Computed values

At the MS-B86bl level, Ru4AuAl5 [P4/mmm, #123] shows a near-Fermi-level density of states (DOS, window half-width ≈ 0.2 eV) of 0.511 states/eV per atom.
At the GGA-PBEsol level, a film, in (110) orientation, of ordered In0.5Ga0.5As (ca. 8 Å thick) shows an electron affinity χ of 3.9 eV.
At the r2SCAN+rVV10 level, BaCaZnP2 [Cmc2_1, #36] shows a mean atomic volume of 25 Å^3/atom.
At the DD-RSH-CAM level, O substituting for F in Cs4HF3 [Pm-3m] (1 in 12) shows a theoretical energy separation between the highest filled and lowest empty states of 4.641 eV, a total spin magnetic moment of the cell of 1 μ_B and a highest spin moment of any atom of 0.974 μ_B.
According to GGA-PBEsol, substitutional Al on the In site (site 4 of 4) in CdIn4P4S [R3m, #160] (1-in-16 replacement) has a theoretical widest DOS gap near the Fermi level E_F of 0.567 eV and a theoretical energy separation between the highest filled and lowest empty states of 0.567 eV.
According to HSEsol, Cu2NiSiO5 [C2/m, #12] has a theoretical widest DOS gap near the Fermi level E_F of 2.905 eV, a theoretical energy separation between the highest filled and lowest empty states of 2.905 eV and a highest spin moment of any atom of 1.744 μ_B.
At the LDA level, a neutral Co-site vacancy (next to 6 Al, 6 Co and 2 Ge) in Co4Al3Ge [Pmmm, #47] (32 atoms per supercell) shows a near-Fermi-level density of states (DOS, window half-width ≈ 0.4 eV) of 0.576 states/eV per atom, a near-E_F spin polarization of 5.65 %, a total spin magnetic moment of the cell of 1.843 μ_B and a highest spin moment of any atom of 0.293 μ_B.
According to HSE12+SOC, a (110) slab of ordered W1.5Mo0.5Cr [P4/mmm, #123] (6.5 Å thick film) (remark: doubtful: it includes the strain energy of another functional's geometry) has a surface energy of 3.9 J/m^2.
According to HSE, a (101) slab of Pt2Ni3 [I4/mmm, #139] (5.3 Å thick film) (remark: doubtful) has a near-Fermi-level density of states (DOS, window half-width ≈ 0.2 eV) of 0.323 states/eV per atom.
At the r2SCAN+D3(BJ) level, substitutional P on the O site in Ba3SiO [Imma, #74] (1-in-6 replacement) shows an energy of substitution of 4.7 eV.
At the r²SCAN level, TiRuSi [P-62m, #189] shows a density ρ of 6.900 g cm⁻³, a ⟨d_NN⟩ of 2.489 Å, a unit cell dimension a of 6.458 Å, a cell parameter along the c axis of 3.538 Å and an average distance d_avg from Ru to the 12 nearest atoms of 2.721 Å.
At the r²SCAN level, a neutral As-site vacancy (site 6 of 6) in Al7As6Sb [R3m, #160] (42-site supercell, all Δμ = 0 relative to the elemental phases) shows an E_f of 4.3 eV.
At the PET-OMAD-S (machine-learned potential) level, Ge substituting for Ga in Ti10Ga6C [P-31m] (1 in 18) shows an energy of substitution of -0.8 eV.
At the r²SCAN level, Rb2LiTiCl6 [P-3m1, #164] shows a mean atomic volume of 26 Å^3/atom.
According to GGA-PBEsol, MgSnO3 [R3c, #161] has a mean atomic volume of 11 Å^3/atom.
At the GGA-PBEsol level, a (010) slab of Cr2NiB2 [Immm, #71] (10.8 Å thick film) shows a theoretical band gap of 0.0 eV.
According to r²SCAN, ScPtCu [I4mm] has a formation energy per atom of -0.8 eV/atom.
According to MACE-MPA-0 (machine-learned potential), Ga3Al2N2P3 [I-4m2, #119] has a formation energy per atom of -0.5 eV/atom.
At the TASK level, Ti substituting for V in Mg3V2O8 [R-3m] (1 in 4) shows a total spin magnetic moment of the cell of 1 μ_B and a highest spin moment of any atom of 0.203 μ_B.
According to r2SCAN-L, a neutral Tl-on-Fr antisite in Fr2NaTlCl6 [Fm-3m] (40-atom cell, from the pure elements) (remark: doubtful: it includes the strain energy of another functional's geometry) has an E_f of 2.3 eV.
At the LDA level, a neutral Te-site vacancy (site 1 of 6) in Sc2Te3 [P-1, #2] (40 atoms per supercell) shows a highest spin moment of any atom of 0.000 μ_B.
At the r2SCAN+SOC level, substitutional Li on the Au site in CaY2Au2CuIn3 [Cm, #8] (1-in-6 replacement) shows a near-Fermi-level density of states (DOS, window half-width ≈ 0.4 eV) of 0.457 states/eV per atom.
According to r2SCAN+rVV10, a (100) slab of ZrCoGe [Pnma, #62] (13.0 Å thick film) has a surface energy of 2.5 J/m^2.
According to r2SCAN+SOC, substitutional Ta on the La site in T′-La2CuO4 (1-in-10 replacement) has a near-Fermi-level density of states (DOS, window half-width ≈ 0.4 eV) of 0.092 states/eV per atom.